With WC, we obtain for the La-Y-In compound LaY₂In₃ (space group P4/mmm, #123) an average volume per atom of 27 Å³ per atom. Calculations on titanium tin oxide (TiSnO₄) (space group I4̄m2, #119) (+4.5% biaxial strain in the (001) plane) with PET-OMAD-S+D3(BJ) (machine-learned potential) yield an average volume per atom of 13 Å³ per atom. Calculations on barium magnesium oxide (BaMgO₂) (space group P4/mmm, #123) with DFT (r2SCAN) yield an average volume per atom of 17 Å³ per atom. With PET-OMat-S (machine-learned potential), we obtain for Cd3 Hg1 S1 Te3 (space group Pm, #6) (at 1.5 GPa) an average volume per atom of 33 Å³ per atom. With MACE-MPA-0 (machine-learned potential), we obtain for the Hf-Rh-Zn compound Hf₄RhZn (space group P4/mmm, #123) (+3% biaxial strain in the (001) plane) an average volume per atom of 20 Å³ per atom. Calculations on indium scandium oxide (InScO₃) (space group Imma, #74) with DFT (PBEsol) yield an average volume per atom of 12 Å³ per atom. With DFT-LDA, we obtain for As1 In4 N2 P1 (space group Pm, #6) an average volume per atom of 20 Å³ per atom. With DFT (PBEsol), we obtain for wolframite-type NiMoO4 (space group P2/c) (-2% biaxial strain in the (001) plane) (remark: not the ground state) an average volume per atom of 10 Å³ per atom. With r2SCAN+D3(BJ), we obtain for P1 Si1 Te2 Ti2 (space group P4̄m2, #115) an average volume per atom of 20 Å³ per atom. Calculations on Au2Ag (space group Immm) with DFT-LDA yield an average volume per atom of 17 Å³ per atom. With mBEEF, we obtain for Pb3 S3 Se1 Sn1 (space group Pmmm, #47) an average volume per atom of 27 Å³ per atom. With PET-OMat-S (machine-learned potential), we obtain for As4 Ge3 (space group Fd3̄m, #227) an average volume per atom of 23 Å³ per atom.